Simulation summary

| compound | symmetry | theory | average Bader volume per Sc atom [Å³] | average Bader volume per Cu atom [Å³] | average Bader volume per Ge atom [Å³] |
|---|---|---|---|---|---|
| Sc$_3$Cu$_2$Ge$_4$ | C2/m | DFT (r2SCAN) | 11.6 | 14.2 | 22.5 |